Calculated properties

WC gives tetragonal Ca8Bi5S (space group I-4) an average DOS within approximately ±0.4 eV of the Fermi level of 0.423 states/eV per atom.
MACE-MPA-0 (machine-learned potential) gives a neutral Zr vacancy in tetragonal ZrMnRh2 (space group P4/mmm) (32-atom supercell, elemental reference states) (remark: not the ground state) a defect formation energy of 3.26 eV.
GGA-PBEsol predicts that orthorhombic Nb2B3 (space group Cmcm) has an average DOS within approximately ±0.4 eV of the Fermi level of 0.282 states/eV per atom.
PET-OMat-S (machine-learned potential) gives a (100) slab of tetragonal VWRu (space group P4/nmm) (4.5 Å thin film) a surface formation energy of 3.02 J m⁻².
HISS gives rhombohedral AlIn8As9 (space group R3m) (large pair separation) a computed largest energy gap near the Fermi level of 0.969 eV and a computed gap between the highest occupied and lowest unoccupied levels of 0.969 eV.
r²SCAN gives Si replacing Cr in B1 CrN (sublattice concentration 1/16) (remark: not the ground state; doubtful) a net spin magnetic moment per cell of 44.42 Bohr magnetons.
DFT-LDA predicts that a (110) slab of tetragonal Y4AgIn (space group P4/mmm) (10.0 Å thin film) (remark: doubtful: it includes the strain energy of another functional's geometry) has a surface formation energy of 1.14 J m⁻².
PET-OMat-S (machine-learned potential) predicts that Hg substituting for Cd (site 5 of 6) in Cd2SSe (space group Pmm2) (1 in 16) has a substitution energy E_sub of 0.97 eV.